Calculated properties

According to HSE06 hybrid DFT, monoclinic InAl2NP2 (No. 8) has a polycrystalline shear wave velocity of 3.831 km s⁻¹ and an elastic-constant Debye temperature T_D of 485.2 K.
At the PET-OMAD-S (machine-learned potential) level, monoclinic ZrNbVN3 (No. 8) shows a G_VRH of 174.8 GPa, a Young's modulus E in the Hill approximation of 432.6 GPa, a ν (Hill average) of 0.237, an aggregate compressional wave velocity V_P of 8.300 km s⁻¹, a polycrystalline shear wave velocity of 4.871 km s⁻¹ and an elastic-constant Debye temperature T_D of 736.4 K.
According to OFR2, V7Cr (I4/mmm) has a mean atomic volume of 13 Å³/atom.
At the r2SCAN meta-GGA level, rhombohedral RaNiBr6 (No. 166) shows an electronic density of states near the Fermi level (within about 0.2 eV) of 0.339 states/eV per atom.
According to r2SCAN meta-GGA, MgCd3S4 (R3m) has a length of lattice vector a of 4.119 angstrom, a cell parameter along the c axis of 40.35 angstrom, a crystal density of 4.116 g/cm³ and a ⟨d_NN⟩ of 2.508 angstrom.
According to GGA-PBEsol, rhombohedral HfTiOS (No. 160) has an elastic stiffness coefficient c13 of 139.9 GPa, an elastic stiffness coefficient c33 of 297.5 GPa, an elastic stiffness coefficient c44 of 120.5 GPa, a polarization-averaged intraband plasma energy of 4.542 eV, an in-plane Drude plasma frequency of 4.882 eV and a ħω_p,c of 3.772 eV.
At the AM05 level, Al3PO7 (R3m) shows a hole conductivity effective mass (directional harmonic mean) of 2.810 m₀.
At the GGA-PBEsol level, CaCuRuSi2 (I-4m2) shows a mean atomic volume of 16 Å³/atom.
According to HSE06 hybrid DFT, monoclinic GaIn2B2As5 (No. 8) has a theoretical E_g of 0.8 eV.
According to r2SCAN meta-GGA, tetragonal Pt4Pd6LiNi (No. 139) has a softest optical mode frequency at q = 0 (negative if unstable) of 60.60 cm⁻¹.
At the MACE-MPA-0 (machine-learned potential) level, In3Al3Sb2As4 (P3m1) shows a mean atomic volume of 29 Å³/atom.
At the AM05 level, rhombohedral ScAuS2 (No. 160) shows a formation energy per atom of -1.0 eV/atom.
At the HSE06 hybrid DFT level, tetragonal Cu3In3SiSe8 (No. 81) (in the unit cell of Cu3Ga3SiSe8) shows a ⟨d_NN⟩ of 2.374 angstrom and a mean bond length between the In site and its 4 nearest neighbours of 2.551 angstrom.
At the r2SCAN meta-GGA level, Lu3GaAlN5 (I4mm) shows a crystal density of 9.624 g/cm³, a ⟨d_NN⟩ of 2.145 angstrom, a length of lattice vector a of 3.238 angstrom, a cell parameter along the c axis of 22.76 angstrom and a mean bond length between the Lu site and its 6 nearest neighbours of 2.301 angstrom.
According to MS-B86bl, hexagonal AgZr6Sn (No. 187) has a mean atomic volume of 22 Å³/atom.
According to PET-OMat-S (machine-learned potential), Nb2TaMo2 (I4/mmm) has a softest optical mode frequency at q = 0 (negative if unstable) of 83.73 cm⁻¹.